{"compound": "neptunium(III) telluride", "space_group": "R-3m, rhombohedral", "method": "r2SCAN+rVV10", "E_form [eV per atom]": -1.25}
{"compound": "Ta3In2C2 (tantalum indium carbide)", "space_group": "P6_3/mmc, hexagonal", "method": "r²SCAN", "total magnetic moment per atom [μB/atom]": 0.00}
{"compound": "Nb3Sb", "space_group": "Pm-3n", "system": "(100) surface", "method": "r²SCAN", "work function [eV]": 3.76}
{"compound": "PbSnSb2Te2", "space_group": "P3m1", "method": "HSE", "remark": "without spin-orbit coupling", "calculated electronic band gap [eV]": 0.32}
{"compound": "Ag1 B3 K1 La2 Na1 O9", "space_group": "Ima2, orthorhombic", "method": "r²SCAN", "atomic volume [Å3/atom]": 13.2}
{"compound": "Al6 As4 Mg1 Se4", "space_group": "F-43m, cubic", "method": "HSE", "calculated electronic band gap [eV]": 2.15}
{"compound": "Hf11Ti35VSi (hafnium titanium vanadium silicide)", "space_group": "Pm, monoclinic", "method": "r²SCAN", "largest site-resolved magnetic moment [Bohr magnetons]": 1.84, "saturation magnetisation μ_0M_s [T]": 0.00, "magnitude of the spin polarisation P at the Fermi energy [%]": 0.00, "FM stabilisation energy against the most favourable competing order [meV per magnetic atom]": -8.1}
{"compound": "Nd2NiGe3", "space_group": "Imm2", "method": "r²SCAN", "atomic volume [Å3/atom]": 21.1}